When orthorhombic ScRhSn2 [Cmcm] is calculated with DFT (r2SCAN), the 5p orbital population per Sn atom (occupied states) is 2.8 and the occupied Sn 5p band centre relative to E_F is -3.69 eV.

When rhombohedral KNa2UF6 [R3] is calculated with r2SCAN+U shifted to the HSE06 gap, the long-wavelength limit of the optical refractive index n_∞ is 1.48, the optical dielectric constant is 2.20, the refractive index n (λ = 589 nm) is 1.51, the double refraction at long wavelengths is 0.003, the birefringence Δn at 589 nm is 0.003 and the absorption threshold for vertical transitions at α = 1 μm⁻¹ is 3.51 eV.

When Ba4FeRh2O9 [P321] is calculated with r2SCAN+U, the modulus of elasticity in shear is 51.4 GPa, the Young's modulus E is 134 GPa, the Poisson's ratio ν is 0.30, the crystallographic density D_x is 6.56 g/cc, the bulk modulus (K) is 111 GPa and the universal anisotropic index is 0.40.

When cubic MnCo3H4 [Pm-3m] is calculated with DFT (r2SCAN), the manganese 3d density of states at the Fermi energy per eV per manganese atom is 0.24, the cobalt 3d density of states at the Fermi energy per eV per cobalt atom is 0.45 and the hydrogen 1s density of states at the Fermi energy per eV per hydrogen atom is 0.042.

When Rh5IrAl6 [Cmmm] is calculated with DFT (r2SCAN), the unscreened Drude plasma frequency ħω_p is 4.71 eV, the ħω of the lowest plasmon is 20.05 eV, the solar-weighted absorptance of an optically thick sample is 48 %, the luminous transmittance T_lum for a 10 nm thin film is 33 %, the hyperbolic window width is 0.00 eV and the mean imaginary dielectric constant ε₂ due to interband transitions at wavelengths of 800 to 2500 nm is 21.

We ran DFT (r2SCAN) on rhombohedral Pt2CuSn4 [R-3m] and found that its volume per atom is 21 Å³ per atom.

We ran DFT (r2SCAN) on hexagonal Zr6MoSb2 [P-62m] and found that its zirconium 4d density of states at the Fermi energy per eV per zirconium atom is 0.70, its molybdenum 4d density of states at the Fermi energy per eV per molybdenum atom is 0.53, its antimony 5s density of states at the Fermi energy per eV per antimony atom is 0.007 and its antimony 5p density of states at the Fermi energy per eV per antimony atom is 0.078.

When rhombohedral TlOsF6 [R-3m] is calculated with r2SCAN shifted to the HSE06 gap, the absorption threshold for vertical transitions at α = 1 μm⁻¹ is 3.62 eV, the theoretical absorption edge offset above E_g is 0.11 eV, the absorption threshold for vertical transitions at α = 10 μm⁻¹ is 3.71 eV, the α at 589 nm (direct transitions only) is 0.00 per μm and the maximum theoretical PV efficiency for a 0.5-micrometer-thick absorber (direct absorption only) is 0.7 %.

We ran hybrid DFT (HSE06) on monoclinic C13H10N2O [P21] and found that its theoretical E_g is 3.4 eV.

We ran r2SCAN+rVV10 on Cs3SbAt [C2/m] and found that its nearest-neighbour spacing d(Sb–Sb) is 2.90 Å, its nearest-neighbour spacing d(Cs–Cs) is 3.65 Å, its NN Cs–Sb separation is 3.84 Å and its NN Cs–At separation is 3.86 Å.

We ran DFT (r2SCAN) on tetragonal CaThN2 [I41/amd] and found that its conduction-band effective mass parallel to the ab plane is 0.31 m_0 and its electron mass parallel to the c-axis is 1.5 m_0.

We ran DFT (r2SCAN) on monoclinic Rh2SbTe3 [Pm] and found that its unscreened Drude plasma frequency ħω_p is 3.13 eV, its lowest principal unscreened plasma frequency is 2.81 eV, its ħω of the lowest plasmon is 18.15 eV, its solar-weighted absorptance of an optically thick sample is 53 %, its luminous transmittance T_lum for a 10 nm thin film is 21 % and its hyperbolic window width is 0.00 eV.

When tetragonal potassium zinc pyrophosphate [P42/mnm] is calculated with r2SCAN shifted to the HSE06 gap, the real part of the refractive index at 589 nm with the electric field perpendicular to c is 1.56 and the real part of the refractive index for E ∥ c at 589 nm is 1.57.

We ran r2SCAN+rVV10 on CsInCl2 [C2/m] and found that its 5p orbital population per Cs atom (occupied states) is 6.0, its barycentre of the filled part of the Cs 5p band referenced to the valence band edge E_v is -7.86 eV, its 5s orbital population per In atom (occupied states) is 1.8, its barycentre of the filled part of the In 5s band referenced to the valence band edge E_v is -2.46 eV, its 5p orbital population per In atom (occupied states) is 1.0 and its 3p orbital population per Cl atom (occupied states) is 5.6.

When Y4Te3Se [R-3m] is calculated with r2SCAN+rVV10, the density of states at the Fermi level is 0.42 per eV per atom.

We ran DFT (r2SCAN) on Na2Hf(BO3)2 [R-3] and found that its conduction-band effective mass parallel to the ab plane is 0.94 m_0 and its electron mass parallel to the c-axis is 0.49 m_0.

When tetragonal Cs3TiOF5 [I4mm] is calculated with r2SCAN shifted to the HSE06 gap, the real part of the refractive index at 589 nm with the electric field perpendicular to c is 1.55 and the real part of the refractive index for E ∥ c at 589 nm is 1.65.

When trigonal AgGa4Al7 [P-3m1] is calculated with DFT (r2SCAN), the modulus of elasticity in shear is 21.0 GPa, the Young's modulus E is 58.0 GPa, the Poisson's ratio ν is 0.38, the crystallographic density D_x is 4.85 g/cc, the bulk modulus (K) is 82.2 GPa and the universal anisotropic index is 0.29.

When Fr2RbZnF6 [Fm-3m] is calculated with DFT (r2SCAN), the zinc 3d density of states at the Fermi energy per eV per zinc atom is 1.78 and the fluorine 2p density of states at the Fermi energy per eV per fluorine atom is 0.87.

We ran DFT (r2SCAN) on Ba3RuO6 [P21/c] and found that its hole effective mass along [010] is 4.5 m_0 and its hole effective mass along the c axis is 8.4 m_0.

We ran DFT (r2SCAN) on hexagonal CaInGa4 [P6/mmm] and found that its calcium 3d density of states at the Fermi energy per eV per calcium atom is 0.32, its indium 5s density of states at the Fermi energy per eV per indium atom is 0.14, its indium 5p density of states at the Fermi energy per eV per indium atom is 0.15, its gallium 4s density of states at the Fermi energy per eV per gallium atom is 0.046 and its gallium 4p density of states at the Fermi energy per eV per gallium atom is 0.29.

We ran DFT (r2SCAN) on orthorhombic Pd6Ag5Bi [Immm] and found that its NN Pd–Ag separation is 2.73 Å and its NN Pd–Bi separation is 2.76 Å.

When rhombohedral Cs4ErY3Se8 [R-3m] is calculated with hybrid DFT (HSE06) (remark: 4f levels left out), the theoretical E_g is 2.6 eV.

We ran DFT (r2SCAN) on orthorhombic Pd2Cu3Au3 [Immm] and found that its ρλ along the worst axis is 11.3 ×10⁻¹⁶ Ω m².